rVV10 gives Ti2TaCd (space group Fm-3m) a volume of 18.0 Å³ per atom.
r2SCAN+rVV10 predicts that Na₂ZnSnTe₄ (space group I-4) has a mean electron effective mass of 0.93 electron masses.
MACE-MPA-0 (machine-learned potential) gives Mg3SSe2 (space group P3m1) a shear modulus (Hill average) of 17.48 GPa, a Young's modulus (Hill average) of 46.85 GPa, an elastic constant C11 of 73.93 GPa, an elastic constant C12 of 41.55 GPa, an elastic constant C13 of 33.87 GPa and an elastic constant C33 of 73.83 GPa.
HSE06 gives ordered Hf₀.₅Ti₀.₅Rh₃ (space group P4/mmm) a formation energy of -0.85 eV per atom.